Ba2BiTaO6 (R-3), Ni substitutional on Bi, 1 in 4 by r²SCAN → lattice constant a 5.988 Å, lattice constant c 14.59 Å, mean distance from the doped site to its 6 nearest neighbours 2.210 Å, change in volume per atom -4.301 %
BaPdSn (P2_13), (001) slab, 10.6 Å film by r²SCAN → work function 3.3 eV
D019 MoCo3 (P63/mmc), Cu substituting for Mo, 25% Cu by r²SCAN → density of states within about 0.4 eV of the Fermi level 0.843 states/eV per atom, spin polarisation near the Fermi level -29.61 %, net spin moment of the cell 10.89 μB, largest spin moment on one atom 1.524 μB
MgLaPd2Al (P4/nmm), (100) slab, 8.5 Å film by PBEsol → density of states within about 0.2 eV of the Fermi level 0.631 states/eV per atom
NbMo3S4Se4 (P-6m2), Sb substitutional on Mo (next to 3 S and 3 Se), 16.7% Sb by r²SCAN+rVV10 → density of states within about 0.4 eV of the Fermi level 0.251 states/eV per atom
CsBrF6 (R-3m), (11-20) surface, 14.4 Å film by r²SCAN → mean distance to the nearest neighbour 2.045 Å, distance between the film's outermost nuclei 14.28 Å, shortest distance between two atoms 1.871 Å
ZrNb2Mo (P4/mmm), (110) slab, 4.6 Å film by HSE06 → work function 4.3 eV
La2Ir2Ni (Immm) by r²SCAN → density of states within about 0.2 eV of the Fermi level 0.458 states/eV per atom
Sr5Ca2 (C2/m), neutral Ca vacancy, 28-atom cell, Ca-rich by PBEsol → defect formation energy 1.0 eV
RaCa2As2 (P-3m1), (11-20) slab, 9.7 Å film by HISS → theoretical smallest direct gap 1.749 eV
Pt2SnBi, (001)-cut slab, about 15 Å thick ({10-10} on the underlying hexagonal axes), with Sb for the outermost Bi by optB88-vdW → work function 4.8 eV
Sr2Ir4InSb3 (P-4m2), neutral Ir vacancy (site 3 of 3), 40-atom cell, from the pure elements by r²SCAN → defect formation energy 0.4 eV
Pt3Cu4Al (R3m), (11-20) slab, 5.4 Å film by r²SCAN → surface energy 1.7 J/m²
LaPdAuSn2 (P4/nmm) by r²SCAN → lattice constant a 4.662 Å, lattice constant c 10.79 Å
SrAuAs (P-6m2), (11-20) slab, 8.9 Å film by optPBE-vdW (remark: doubtful: it includes the strain energy of another functional's geometry) → surface energy 0.8 J/m²
Rb3MnH5 (I4/mcm), neutral H vacancy (1-fold site), 36-atom cell by HLE17 (remark: not the ground state; doubtful: the run may have ended in a false, metastable or unconverged electronic or spin state) → net spin moment of the cell 9 μB, largest spin moment on one atom 4.577 μB
HfPt4S4Se6 (C2/m), sheet, 1 layer by optB88-vdW (remark: doubtful: it includes the strain energy of another functional's geometry) → energy of formation -0.6 eV per atom
tetragonal scheelite BiVO4 (I41/a), As substituting for Bi, 1 in 4 by r²SCAN → substitution energy 1.4 eV
CsLiHgTe2 (I-4m2), Zn substitutional on Li, 1 in 5 by r²SCAN+rVV10 → substitution energy 2.2 eV
Sb3AsTe3 (C2/m), neutral Sb vacancy (site 2 of 3), 42-atom cell by r²SCAN → density of states within about 0.4 eV of the Fermi level 0.296 states/eV per atom
Mg2Hf2Pt3 (R-3m), (10-11) slab, 3.9 Å film by HSE06 (remark: doubtful) → work function 3.1 eV
TaPt5 (Cmmm) by MACE-MPA-0 (machine-learned potential) → volume 16 Å³ per atom
ordered Mg0.25Zn0.75SiN2 (C2) by M06-2X → theoretical band gap 7.5 eV
Rb2ZnGe (Cmcm), (010) slab, 19.6 Å film by HSE03 → work function 2.7 eV
Cs3RbAu2P2 (Pm), neutral P vacancy (6-fold site), 32-atom cell, from the pure elements by r²SCAN → defect formation energy 2.9 eV
Sr6PtBi2 (P-62m), (10-10) slab, 7.6 Å film by r²SCAN+SOC → work function 2.6 eV
CsLiSeO4 (F-43m), (110) slab, 5.8 Å film by r²SCAN+rVV10 → theoretical smallest direct gap 4.976 eV
LiGaPb2O6 (P-31m), (10-10) surface, 9.3 Å film by PBEsol → surface energy 1.2 J/m²
Hf6NiSe2 (P-62m), (10-10) slab, 19.0 Å film by BLYP (remark: doubtful: it includes the strain energy of another functional's geometry) → surface energy 0.7 J/m²
Rb2SrSe2O8 (R-3m) by PBEsol → energy of formation -1.6 eV per atom
HfIr2Zn (Fm-3m), (110) slab, 4.4 Å film by r²SCAN → work function 4.4 eV
KCrS2 (R3m), Pb substitutional on Cr, 1 in 7 by PBEsol+DMFT → largest lasting moment of a d shell in the paramagnet 3.116 μB, largest instantaneous moment of a d shell 3.326 μB